When neutral V(N) (next to 3 Ta and 3 W) in titanium tantalum tungsten nitride (TiTaWN₃) (P3m1) (24-atom cell, from the pure elements) is calculated with PET-OMat-S (machine-learned potential), the defect formation energy is 2.42 eV.